Simulation summary

crystal; space group; case; functional; remark; formation energy from the elements [eV per atom]; measured
Bi2Sb2SeTe5; Cm; -; SevenNet-l3i5+D3(BJ) (machine-learned potential); -; -0.22; -
rock salt titanium nitride; -; -; PBE; -; -1.75; formation enthalpy -80.5 kcal/mol, or -1.75 eV/atom (face-centred cubic)
chalcopyrite copper aluminum ditelluride; -; -; PET-OMAD-S (machine-learned potential); -; -0.28; -
Bi2O6Sr; P-31m; -; r2SCAN; -; -1.49; -
MgSc3Ag4; Im-3m; -; PBE; -; -0.25; -
SSeW; R3m; two-dimensional crystal, 1 layer; PET-OMAD-S+D3(BJ) (machine-learned potential); -; -0.63; -
Al2InGa9Se12; P31m; -; PBE+D3(BJ); -; -0.57; -
Ga4Al2N4SbP; Cm; -; r2SCAN; doubtful: it includes the strain energy of another functional's geometry; -0.41; -
NiSi4Ti3; Pm; -; LDA; doubtful: it includes the strain energy of another functional's geometry; -0.62; -
α-SnSe; Pnma; -; r²SCAN+rVV10; doubtful: it includes the strain energy of another functional's geometry; -0.47; formation enthalpy -94.1 kJ/mol (298 K)
Ru3Rh4; C2/m; -; PBE; -; 0.02; -
TiNi2AuZn2; P4mm; -; PBE; -; -0.29; -
Ge2SeTe; R3m; -; PET-OMat-S (machine-learned potential); -; -0.15; -
Al2Ni3Sb2; Cm; -; PET-OMat-S (machine-learned potential); -; -0.33; -
HfNi2Si2; I4/mmm; -; RPBE; doubtful: it includes the strain energy of another functional's geometry; -0.73; -
ferroelectric lithium tantalate; R3c; -; PBEsol; -; -2.79; formation enthalpy -1419.2 kJ/mol (hexagonal, 298 K)
As3Ga4In2N3; Cm; -; PBEsol; -; -0.04; -
B20 NiSi; P213; -; AM05; -; -0.54; NiSi (Pnma): formation enthalpy -89.6 kJ/mol (298 K)
MoNTi; P3m1; -; PBEsol; -; -1.00; -
HZO; P21/m; -; PBEsol; -; -3.57; -
C2Hf2N3Zr3; Immm; -; PBE; doubtful: it includes the strain energy of another functional's geometry; -1.61; -
GeSi3TiV; C222; -; PBEsol; -; -0.54; -
L12 Ag3Au; Pm-3m; -; SevenNet-l3i5 (machine-learned potential); -; -0.04; -
Nb4CN2; I4/mmm; -; PBE; -; -0.89; -